Simulation summary

bare amorphous Al2O3, surface Al atom (bonded to 3 O, and to C of the adsorbate; 0.1 Å below the adsorbate-free surface's top heavy atom) beside intact adsorbed GaMe3, coverage 0.90 per nm²
functional: PBEsol ΔSCF on r2SCAN+rVV10 geometries
remark: its lab check passed, but had no case like this; one small patch, and a learned potential made the glass; partly dissociated, with a bond stretched by over 18%; at best metastable, as a reacted form is lower
binding energy offset of the aluminum 2p3/2 photoemission peak from the substrate's own peak: -0.66 eV

(101)-oriented α-cristobalite SiO2 with 4.9 × 10¹⁴ surface Cl atoms/cm², Al atom (in C2H6Al; bonded to 2 C, and to Cl of the surface) of reacted AlMe3 (split into C2H6AlCl (with Cl from the slab, with no bond to the surface) and CH3 (on Si)), at a coverage of 0.61/nm²
functional: r2SCAN ΔSCF on r2SCAN+rVV10 geometries
remark: not checked against measurements; other products may be lower
binding-energy shift ΔE_B of the Al 2p3/2 level relative to Al with 3 C neighbors in gaseous Me3Al: 0.03 eV
initial-state part of the Al 2p3/2 shift relative to Al bonded to 3 C in gaseous AlMe3: 0.91 eV
final-state (screening) contribution to the Al 2p3/2 core-level shift relative to Al bonded to 3 C in gaseous AlMe3: -0.88 eV

hydroxylated hexagonal La2O3(0001) (10.0 OH/nm²), Al atom (in CH3Al; bonded to C, and to 3 O of the surface) of the adsorbed product of the step O-H* + O-AlMe2* → (O)2AlMe* + CH4 (earlier: AlMe3 monomer binds at O-H and loses Me as CH4), at a coverage of 0.83/nm²
functional: r2SCAN ΔSCF on r2SCAN+rVV10 geometries
remark: not checked against measurements; one of several forms of this termination; the surface is metastable, as it has a lower form; the product may have lower forms; a little less sure, as it converged slowly
binding-energy shift ΔE_B of the Al 2p3/2 level relative to Al with 3 C neighbors in gaseous Me3Al: -3.09 eV
final-state (screening) contribution to the Al 2p3/2 core-level shift relative to Al bonded to 3 C in gaseous AlMe3: -1.27 eV

AlN(0001) surface with three F atoms per four surface Al atoms, surface Al atom (bonded to 3 N and F; 1.8 Å below the adsorbate-free surface's top heavy atom) beside intact adsorbed HNMe2, at a coverage of 1.00/nm²
functional: r2SCAN ΔSCF on r2SCAN+rVV10 geometries
remark: its lab check passed, but had no case like this; the slab has an unscreened polarization field; the slab's own field lowers the top's lines by roughly 0.55 eV against the substrate's; a bond of the surface opens
binding energy offset of the aluminum 2p3/2 photoemission peak from the substrate's own peak: 0.82 eV
Al 2p3/2 BE shift from the substrate line (initial-state part only): 0.52 eV